{"formula": "tetragonal LaCa4Se5", "sg": "No. 139", "case": "neutral v_Se defect (next to 2 Ca and 4 La), relative to the pure elements, supercell of 30 atoms", "xc": "DFT-PBEsol", "ΔE_f [eV]": 4.85}
{"formula": "hexagonal GaInS2", "sg": "No. 186", "case": "nanosheet, 3-layer", "xc": "PBEsol+D3(BJ)", "directionally averaged hole effective mass (harmonic mean) [mₑ]": 3.696}
{"formula": "HfTaV", "sg": "P3m1", "xc": "DFT-PBEsol", "mean atomic volume [Å³ per atom]": 17.4}
{"formula": "zinc blende BeS", "sg": "No. 216", "case": "Mn_Be defect, 1 out of 27", "xc": "DD-r2SCANH", "calculated widest gap in the density of states around E_F [eV]": 4.189, "calculated E_gap (HOMO-LUMO) [eV]": 4.189, "net spin magnetization integrated over the cell [μ_B]": 5, "maximum atom-resolved spin moment [μ_B]": 4.323, "lab value": "undoped BeS (F-43m): band gap 5.5 eV"}
{"formula": "hexagonal PdSrP", "sg": "No. 187", "xc": "MS-PBEl", "calculated band gap E_g [eV]": 0.00}
{"formula": "tetragonal WV8", "sg": "No. 139", "case": "(101) facet, slab thickness = 11.3 Å", "xc": "DFT-PBEsol", "surface energy σ [J m-2]": 2.93}
{"formula": "monoclinic AlCdCuTe3", "sg": "No. 8", "case": "(010) facet, slab thickness = 4.3 Å", "xc": "hybrid DFT (HSE06)", "calculated E_g (direct) [eV]": 2.619}
{"formula": "cubic PtSbSe", "sg": "No. 198", "case": "(001) facet, slab thickness = 12.7 Å", "xc": "DFT-PBEsol", "density of states within about 0.2 eV of the Fermi energy [states/eV per atom]": 0.279}
{"formula": "trigonal Al3Ru6NbTi2", "sg": "No. 164", "case": "Mn_Nb defect, 1 out of 4", "xc": "PBEsol+DMFT", "largest screened d-shell local moment in the paramagnetic phase [μ_B]": 2.938, "max. instantaneous d moment [μ_B]": 3.247}
{"formula": "tetragonal Ni4Pd3Pt", "sg": "No. 139", "xc": "r2SCAN+rVV10", "net magnetic moment μ [μB/atom]": 0.63}
{"formula": "tetragonal Al3PtMn2", "sg": "No. 123", "xc": "PBEsol+DMFT", "largest screened d-shell local moment in the paramagnetic phase [μ_B]": 1.489, "max. instantaneous d moment [μ_B]": 2.341, "quasiparticle mass renormalisation": 2.856}
{"formula": "SrFeO2Cl", "sg": "C2/m", "case": "(010) surface, 7.8 Å film", "xc": "DFT (r2SCAN)", "remark": "not the ground state", "net magnetic moment μ [μB/atom]": 1.00}
{"formula": "Hg2ZnS3", "sg": "C2", "case": "Cu substituting for Hg, 1 in 8", "xc": "AM05", "net spin magnetization integrated over the cell [μ_B]": 0.928, "maximum atom-resolved spin moment [μ_B]": 0.271}
{"formula": "monoclinic Bi2FeF8", "sg": "No. 12", "case": "(010) facet, slab thickness = 3.7 Å", "xc": "hybrid DFT (HSE06)", "maximum atom-resolved spin moment [μ_B]": 3.553}
{"formula": "trigonal Ti2CeO6", "sg": "No. 162", "case": "(11-20) facet, slab thickness = 10.1 Å", "xc": "DFT (r2SCAN)", "CBM depth below vacuum [eV]": 5.42}
{"formula": "Zn2MgP2", "case": "(11-20) thin film, ~8 Å thick, indexed on the ordered crystal's axes, outermost Zn replaced by Be", "xc": "hybrid DFT (HSE06)", "E_vac − E_VBM [eV]": 5.36}